solid Fe(C8H7F3NOS)2 (C8H7F3NOS has SMILES Cc1nc(C=C([O-])C(F)(F)F)sc1C), molecular solid, space group: C2/c, formula units per primitive cell: 4 by rev-vdW-DF2 → mean Fe-O bond length 1.907 Å, mean Fe-N bond length 2.021 Å, shortest intermolecular F-H contact 2.39 Å, shortest intermolecular S-O contact 3.18 Å, shortest intermolecular C-H contact 2.76 Å, shortest intermolecular Fe-S contact 3.61 Å